DFT results

| compound | symmetry | system | method | remark | result |
|---|---|---|---|---|---|
| amorphous HfO2 slab, bare before O was replaced by 2 Cl at 2.5 per nm² | - | recoil ejection of HfCl from the surface, HfCl (bridging ligands included) kicked normal to and out of the surface, 3 Hf-O, 3 Hf-Cl and 1 Cl-Hf bonds to the surface, Hf lying 3.63 Å below the top atom, 1.19 nm² lateral cell, 0 K | r²SCAN | a learned potential made the glass | mean length of its Hf-O bonds to the surface (before the kick) 1.98 Å; mean length of its Hf-Cl bonds to the surface (before the kick) 2.78 Å; length of its Cl-Hf bond to the surface (before the kick) 2.62 Å; Hf-Cl bond length within the group (before the kick) 2.60 Å; total Bader charge of the group (before the kick) 1.86 e; Bader charge of the kicked Hf (before the kick) 2.52 e |
| hexagonal La2O3 | P-3m1 | Cu on La's site, net spin 0 μB at charge 0 and 1 μB at charge -1 | r²SCAN | it has rearranged away from the named sites; the host also self-traps holes; such barriers missed their lab check, and real ones can be far lower | classical capture barrier from the configuration-coordinate curves (hole capture at charge -1) 0.02 eV; Marcus capture barrier (hole capture at charge -1) 0.01 eV |
| single Si adatom on Si(100)-(2×1), with one Cl on each dimer atom | - | - | r²SCAN+rVV10 | this method missed its lab check on barriers; a lower site may have been missed; the adatom is metastable, as it's lower once it enters or rearranges the surface; it may sink or react before it hops; relaxed in another spin state, of nearly the same energy; assumes that the spin changes freely along the path | hopping diffusion barrier in the easiest direction 0.453 eV |
| gas-phase ion-pair formation e⁻ + AsH2(NMe2) → AsH2⁻ + NMe2⁺ (rearranged) + e⁻ | - | - | ωB97M-V//ωB97X-D3(BJ) | not checked against measurements | thermochemical threshold energy at 0 K 6.82 eV |
| Al2SiO5 in the amorphous state | - | one Kr atom, energetically preferred site in one glass model, centered 2.47 Å from the nearest atom of the unperturbed network, closest approach Kr–O at 2.85 Å, guest at rest | r²SCAN+rVV10 | a learned potential made the glass; bonds of the glass change; counted from a lower form of the glass | harmonic wavenumber of the guest with the glass held still (highest mode) 170 cm-1; harmonic wavenumber of the guest with the glass held still (2nd highest mode) 110 cm-1; harmonic wavenumber of the guest with the glass held still (3rd highest mode) 80 cm-1 |
| (001)Si/Si3N4 structure | - | Si atom (bonded to 3 Si at 2.35 to 2.41 Å; 2.1 Å from the defect's centre; 5.1 Å into the Si from the interface) at a Si vacancy (charge -1; spin moment 1 μB; 3.8 Å into the Si from the interface) in a stack | HSE06 ΔSCF | atoms' shifts narrowly missed their lab check; one small model of the interface; the mean of any spin-split line; atoms move off their sites; the frozen core made Si's shifts 12% too large in test molecules | core-level Si 2p binding-energy shift (relative to the mean line inside the Si without the defect) -0.94 eV |
| germanium (100)-(2×1) whose dimers each hold one OH and one hydrogen, with all OH on the same side of the row | - | in-plane supercell area: 1.28 nm2 | r²SCAN+rVV10 | - | highest occupied level of the slab's upper half (relative to vacuum) -5.06 eV; lowest unoccupied level of the slab's upper half (relative to vacuum) -3.68 eV |
| homogeneous gas-phase protolytic reaction between SiH3N(CH3)2 and HBr producing SiH2BrN(CH3)2 and H2 | - | - | PBE0-D3(BJ)//ωB97X-D3(BJ) | - | reaction enthalpy at 298 K -99.0 kJ/mol |
| tetragonal TiAlN2 | #141 | vanadium dopant on an Al site, ordered alloy | r²SCAN | not checked against measurements | solution energy (against bulk V and bulk Al) -0.55 eV |
| wurtzite ZnO | P63mc | As on Zn's site, net spin 1 μB at charge +2 and 0 μB at charge +1 | DD-r²SCAN | one charge is never the lowest (negative U) | transition level above valence band (+2/+1) 1.59 eV; transition level below conduction band (+2/+1) 1.76 eV |
| amorphous In2O3 | - | O atom (bonded to 4 In at 2.10 to 2.37 Å), defect-free, quenched sample 5 | LAK on r²SCAN geometries | such values missed their lab check; a learned potential made the glass | quadrupole coupling C_Q of ¹⁷O 1.67 MHz |
| diffusive transport of rhenium along the Σ5[001](210) symmetric tilt GB in molybdenum (bcc) | - | - | r²SCAN | this method missed its lab check; may depend on the cell's width | segregation energy from its most stable site in bulk Mo (negative if bound) -0.30 eV |
| Si0.5Ge0.5(100)-(2×1), with one F on each dimer atom | - | etch step (*Si)GeF3 + HF(g) → *SiH + GeF4(g) (HF breaking the last Ge-Si back bond; once the site has reacted with 2 F2), at the Ge that starts bonded to F at 1.70, F at 1.76, F at 1.76, F at 2.27 and Si at 2.37 Å, whose 2.37 Å bond breaks, 1.22 nm² cell | r²SCAN+rVV10 | this method missed its lab check on barriers; one random arrangement of the alloy | activation barrier (from the adsorbed state) 1.92 eV; transition-state energy (relative to the separated reactants) 1.51 eV; overall barrier (largest rise from any state to a later one, desorption included) 1.92 eV |
| tetragonal Ta4N3 | #139 | interstitial Ni diffusion, rock-salt (B1) derivative with ordered vacancies | r²SCAN | - | Bader charge of Ni (in the lowest state) -1.40 e; magnetic moment of Ni (in the lowest state) 0 μB; relaxation volume (in the lowest state) 10.6 Å³; shortest Ni-Ta distance (in the lowest state) 2.25 Å |
| amorphous gallium zinc oxide with an atomic Ga:Zn ratio of 1:5 | - | Zn atom (neighbours O at 1.94, 1.94 and 2.05 Å; H at 1.62 Å; nearest metal Zn at 2.93 Å; 1.62 Å from the defect) at an O vacancy holding one H (charge -1; as H on metal; the missing O was bonded to 5 Zn; nearest metals Zn at 2.0 Å, Zn at 2.0 Å, Zn at 2.2 Å, Zn at 2.4 Å and Zn at 2.5 Å) | r²SCAN ΔSCF | not checked against measurements; a learned potential made the glass; it may ionize in a larger cell; metals trap two of the electrons, and in HSE06 such forms are almost never as stable as charge +1; without the cell's charged background, about 0.2 eV higher per unit of positive charge | core-level Zn 2p binding-energy shift (relative to its element's mean in the defect-free film) -0.15 eV |
| amorphous multicomponent oxide with In, Ga and Zn cations in a mole ratio of 4:2:3 | - | In atom (bonded to 6 O; to 5 O without the defect; 2.79 Å from the defect) at interstitial H (charge -1; as a hydroxyl; nearest metals Zn at 2.4 Å, In at 2.7 Å, In at 2.8 Å, In at 2.8 Å and Ga at 3.4 Å) | r²SCAN | not checked against measurements; a learned potential made the glass; it may ionize in a larger cell; metals trap two of the electrons, and in HSE06 such forms are almost never as stable as charge +1; includes a lasting rearrangement of the glass; without the cell's charged background, about 0.2 eV higher per unit of positive charge; with the core hole its sign may differ | initial-state In 1s binding-energy shift (relative to its element's mean in the defect-free film) 0.28 eV; initial-state In 1s binding-energy shift (relative to the same atom without the defect) 0.10 eV |
| wurtzite Al0.67Sc0.33N(0001) film sandwiched between Ti-terminated TiN(111) electrodes under short-circuit conditions | - | 8 cation planes thick, ordered alloy with zigzag chains of the rarer cation, rock-salt TiN strained to fit the film, single domain, with Ga in place of all the outermost cations at its top interface, at the top electrode | LDA on r²SCAN+rVV10 geometries | the same calculation in r2SCAN+rVV10 missed its lab check; the electrode is strained by up to 5.6%; an interface reacted; carriers spilled into the film in r2SCAN+rVV10, so barriers and fields reflect a pinned band edge, not the interface; includes any change in the interface's bonding | change in the electron barrier on polarization switching (pointing away from the electrode minus toward it) -1.12 eV |
| clean InP(110) surface | - | reaction Sb(CH3)3(g) → Sb(CH3)2* + CH3* (dissociative adsorption; Sb(CH3)2 goes to the P atom and CH3 to the In atom) at two top atoms that face each other across a trough (bare In and bare P), computational cell spanning 1.47 nm^2 | r²SCAN+rVV10 | so low a frequency is only rough | lower bound on the transition state's imaginary frequency 113 cm-1 |
| Pca2₁ ZrO2 with an uncompensated oxygen-vacancy concentration of 1.56% of the O sublattice | - | (001) film at 0% biaxial strain, Zr32O63 cell, lowest unconstrained path found for polarization reversal in 32 formula units | LDA | not checked against measurements; a path that begins at a vacancy wasn't tried | switching barrier 32.8 meV per formula unit |
| HCHO on rhodium(111) with a Me-amd precoverage of 2.5 per nm² | - | 1.57 nm² cell, Me-amd: N,N'-dimethylacetamidinate | RPBE//rev-vdW-DF2 | the same calculation in rev-vdW-DF2 missed its lab check on clean surfaces | adsorption energy (negative if bound) -0.21 eV |
| lone Hf adatom on otherwise adsorbate-free α-Al2O3(0001) | - | - | rev-vdW-DF2 | the same calculation in r2SCAN+rVV10 missed its lab check on barriers; the adatom is metastable, as it's lower once it enters or rearranges the surface; it may sink or react before it hops; assumes that the spin changes freely along the path | hopping diffusion barrier in the easiest direction 1.488 eV |
| hydroxylated (001) surface of anatase TiO2 with 4.7 terminal OH groups per nm² | - | Br atom (no bond to the surface; accepting 2 H bonds from O) of reacted HBr (split into Br (with no bond to the surface) and H (on O)), surface coverage 0.78 nm⁻² | HSE06 ΔSCF on r²SCAN+rVV10 geometries | its lab check passed, but had no case like this; the real surface's full reconstruction is left out; other products may be lower | core-level Br 3d5/2 binding energy (from the vacuum level of the adsorbate-free surface, calibrated to one measured line) 72.78 eV |
| amorphous indium gallium oxide with an atomic In:Ga ratio of 2:1 | - | O atom (bonded to 2 In and 1 Ga; 3.93 Å from the defect) at interstitial H (charge +1; as a hydroxyl; nearest metals In at 2.5 Å, In at 2.6 Å, In at 2.8 Å, Ga at 2.9 Å and In at 3.0 Å) | HSE06 on r²SCAN geometries | such values missed their lab check; a learned potential made the glass; includes a lasting rearrangement of the glass | quadrupole coupling C_Q of ¹⁷O 4.66 MHz |
| gas-phase dissociative ionization e⁻ + Te(tBu)Cl → TeCl + tBu⁺ + 2 e⁻ | - | - | ωB97M-V//ωB97X-D3(BJ) | not checked against measurements | thermochemical threshold energy at 0 K 8.66 eV |